Compound; Space group; System; Theory; Remark; Result
monoclinic In2AlF6; C2/m; (010) face, 7.2 Å film; SG4; doubtful; work function 5.43 eV
tetragonal ScAsS; P4/nmm; (100) face, 7.3 Å film; r²SCAN+D3(BJ)-ATM; -; ionization potential 5.12 eV
Fe3As; P63/mmc; -; PBEsol+DMFT; -; "largest lasting moment of a d shell in the paramagnet 1.379 μB; largest instantaneous moment of a d shell 2.136 μB; mass enhancement of the quasiparticles 3.508"
MgHfSb; P4/nmm; (001) surface, 22.0 Å film; r²SCAN; -; density of states within about 0.2 eV of the Fermi level 0.319 states/eV per atom